| compound | symmetry | functional | result |
|---|---|---|---|
| MnMo$_2$B$_2$ | No. 71 | r²SCAN+SOC | magnetic anisotropy constant 0.11 MJ/m³; magnetic anisotropy energy 0.036 meV per magnetic atom; magnetic anisotropy field 0.55 T; magnetic hardness parameter 0.75 |
| MnLa$_3$N$_5$ | No. 140 | r²SCAN+SOC | magnetic anisotropy constant 0.066 MJ/m³; magnetic anisotropy energy 0.055 meV per magnetic atom |
| MoPbNaF$_6$ | No. 163 | r²SCAN+SOC | magnetic anisotropy constant 0.31 MJ/m³; magnetic anisotropy energy 0.28 meV per magnetic atom; magnetic anisotropy field 3.2 T; magnetic hardness parameter 2.58; bound on the energy product 12 kJ/m³ |
| MnZnBaSe$_3$ | No. 63 | r²SCAN+SOC | magnetic anisotropy constant 0.017 MJ/m³; magnetic anisotropy energy 0.015 meV per magnetic atom |